formula & space group & case & theory & remark & result & experiment \\
\hline
InZnPTe & No. 160 & with the lattice vectors of ZnInPSe & PBEsol & - & average nearest-neighbor distance 2.379 Å; average of the 4 shortest interatomic distances from the Te site 2.582 Å & - \\
La2RhCuB2N2 & P-4m2 & - & PBEsol & - & lowest optical-branch frequency at the BZ center (negative for an imaginary mode) 111.8 cm-1 & - \\
Rb2AgHoF6 & I4/m & - & PBEsol & - & magnetization M 0.40 μB per atom & - \\
Pd$_{5}$SrGe$_{2}$ & No. 71 & - & r2SCAN & - & volume per atom 17.9 Å3/atom & - \\
W3Pb & Pm-3n & - & HSE06 & - & volume per atom 17.1 Å3/atom & - \\
AlCu$_{5}$Co$_{2}$ & No. 166 & - & MACE-MPA-0 (machine-learned potential) & - & ΔE$_{f}$ 0.08 eV/atom & - \\
Zn$_{4}$Pd$_{3}$CuBa$_{2}$ & No. 21 & - & r2SCAN & - & cell parameter a 6.601 Å; unit cell dimension b 10.13 Å; c-axis lattice parameter 6.240 Å; D$_{calc}$ 7.313 g cm⁻³; average nearest-neighbor distance 2.705 Å; shortest bond length from Pd to its first coordination sphere 2.543 Å & - \\
C$_{8}$H$_{16}$N$_{2}$O$_{8}$S$_{2}$ & No. 2 & under 6 GPa & HSE06+D3 & - & longest H–X distance (X = first-shell neighbor) 1.332 Å; relative volume change -15.88 % & - \\
TaHf$_{3}$SiGe & No. 40 & - & vdW-DF3-opt2 & doubtful: it includes the strain energy of another functional's geometry & ΔE$_{f}$ -0.64 eV/atom & - \\
ScCsSe$_{2}$ & No. 15 & - & r2SCAN & - & ΔE$_{f}$ -1.75 eV/atom & - \\
InZnLiSe$_{3}$ & No. 8 & - & PBEsol & - & D$_{calc}$ 4.771 g cm⁻³; average nearest-neighbor distance 2.464 Å; cell parameter a 13.65 Å; unit cell dimension b 4.096 Å; c-axis lattice parameter 5.838 Å; ∠(a, c) of the conventional cell 115.3 deg & - \\
Hf3Co2Pd2Si5 & Pmm2 & - & BEEF-vdW & - & average DOS within approximately ±0.4 eV of the Fermi level 0.443 states/eV per atom & - \\
Al$_{5}$InP$_{2}$Sb$_{4}$ & No. 8 & - & evGW@r²SCAN & - & calculated E$_{g}$ (direct) 1.165 eV & - \\
BiSnAu$_{2}$ & No. 8 & - & optPBE-vdW & doubtful: it includes the strain energy of another functional's geometry & ΔE$_{f}$ -0.09 eV/atom & - \\
ordered In$_{0.5}$Ga$_{0.5}$AlO$_{3}$ & No. 8 & - & r2SCAN & - & total (electronic + ionic) dielectric constant 13.6 & - \\
Pt$_{2}$NbSe$_{3}$Te$_{3}$ & No. 8 & under 4 GPa & r2SCAN & - & calculated band gap 0.00 eV & - \\
Cu$_{2}$Mg$_{2}$CsAs$_{3}$ & No. 47 & under 1 GPa & PBEsol & - & volume per atom 22.1 Å3/atom & - \\
Sn$_{5}$C$_{4}$O & No. 71 & - & r²SCAN+SOC & - & calculated band gap 0.00 eV & - \\
In6AsN5 & P31m & - & r2SCAN & - & B$_{0}$ 119 GPa & - \\
alpha-PbO2-type stannic oxide & - & - & TPSS & doubtful: it includes the strain energy of another functional's geometry & ΔE$_{f}$ -1.70 eV/atom & SnO2 (tetragonal, P42/mnm): formation enthalpy -577.6 kJ/mol, or -1.995 eV/atom (298.15 K) \\
AgKCl$_{3}$ & No. 167 & relaxed from R$\bar{3}$c & PET-OMat-S (machine-learned potential) & - & volume per atom 26.5 Å3/atom & - \\
B$_{7}$N$_{3}$P$_{3}$As & No. 44 & uniaxial strain ε = +2.4% along [001] & PBEsol & - & energy relative to the unstrained structure 6.315 meV per atom; uniaxial stress (+ tensile, − compressive) 9.438 GPa & - \\
Fe2MnNiGe8 & Immm & - & HSE06 & - & magnetization M 0.25 μB per atom & - \\
Ca2VO4 & I-42d & spins ferromagnetic & SCAN+rVV10 & - & magnetization M 0.14 μB per atom & - \\
InTiSc$_{2}$O$_{6}$ & No. 146 & under 4 GPa & r2SCAN & - & volume per atom 11.5 Å3/atom & - \\
Nb2C & P-3m1 & +3.6% shear strain between [1-100] and [11-20] & rev-vdW-DF2 & - & average DOS within approximately ±0.2 eV of the Fermi level 0.448 states/eV per atom; average v$_{F}$ 2.953 10⁵ m/s; energy relative to the unstrained structure 7.565 meV per atom; shearing stress 4.774 GPa & - \\
dinickel boride & No. 140 & uniaxial strain ε = +0.5% along [001] & r2SCAN & - & cell parameter a 4.922 Å; c-axis lattice parameter 4.235 Å; D$_{calc}$ 8.299 g cm⁻³; average nearest-neighbor distance 2.113 Å; shortest bond length from Ni to its first coordination sphere 2.113 Å; longest Ni–X distance (X = first-shell neighbor) 2.695 Å & unstrained Ni2B (CuAl2 type (C16), I4/mcm): a = 4.99, c = 4.245 Å (X-ray diffraction); unstrained Ni2B (I4/mcm): density 7.9 g/cm³ (298 K) \\
Ba$_{4}$SbTe$_{2}$Br & No. 139 & - & PBEsol & - & ΔE$_{f}$ -1.69 eV/atom & - \\
In2Al2NAs3 & P3m1 & - & LDA & - & average DOS within approximately ±0.2 eV of the Fermi level 0.103 states/eV per atom & - \\
SeS2 & R-3m & - & r²SCAN+D3(BJ) & - & D$_{calc}$ 3.720 g cm⁻³; average nearest-neighbor distance 2.511 Å; cell parameter a 3.533 Å; c-axis lattice parameter 17.72 Å; average of the 6 shortest interatomic distances from the Se site 2.511 Å & - \\
BiIn$_{2}$Au$_{3}$Co$_{2}$ & No. 25 & - & r2SCAN & - & magnetization M 0.43 μB per atom & - \\
HfSi$_{3}$S$_{8}$ & No. 12 & - & SevenNet-l3i5 (machine-learned potential) & - & Voigt–Reuss–Hill shear modulus 36.91 GPa; VRH Young's modulus 92.48 GPa; polycrystalline Poisson's ratio ν (Hill average) 0.253; polycrystalline longitudinal sound velocity 5.451 km/s; shear sound speed (polycrystalline) 3.135 km/s; Debye temperature from elastic wave velocities 387.5 K & - \\